1. tetragonal lanthanum iron aluminum oxide (La2FeAlO6) [No. 123]: DFT (PBE) (remark: doubtful) total magnetic moment per atom 0.25 Bohr magnetons per atom
2. trigonal indium aluminum nitride (InAlN2) [No. 156]: SevenNet-l3i5 (machine-learned potential) isotropic shear modulus μ (Hill approximation) 69.21 GPa, E_Hill 179.6 GPa, stiffness matrix element C11 246.5 GPa, stiffness matrix element C12 110.2 GPa, stiffness matrix element C13 82.93 GPa, stiffness matrix element C33 284.4 GPa
3. beta-CoAl, under biaxial strain of +1% in the (110) plane: EAM (force field) (remark: without LO-TO splitting) highest optical phonon frequency at Γ 374 cm-1
4. InGaAlSb3 [P3m1]: PBE+D3 enthalpy of formation -0.12 eV atom⁻¹